Calculated properties

Ni4GeO6 (C2/m) | r²SCAN+U | mean atomic volume: 9.7 Å3/atom